First-principles data

K₂MgPu₂Se₆ [C2/m]; r2SCAN+rVV10; energy above the convex hull 60 meV per atom; energy of cohesion 4.03 eV/atom; density 5.31 g/cm³; DFT+SOC formation energy -1.569 eV/atom
Cu₂CdGeSe₂S₂ [C2]; r²SCAN; 4p-projected electron count per Ge site in the occupied bands 2.2; 4p-projected electron count per Se site in the occupied bands 4.8; occupied Se 4p band centre relative to the VBM -3.58 eV; 3p-projected electron count per S site in the occupied bands 4.8; occupied S 3p band centre relative to the VBM -4.17 eV
MnGaF5 [Immm]; r2SCAN+U; density 3.97 g/cm³; vs expt.: MnGaF5 (β, orthorhombic): density 4.12 g/cm³ (297 K)
BaMgCoF₆ [C2/c]; HSE06; computed band gap 5.2 eV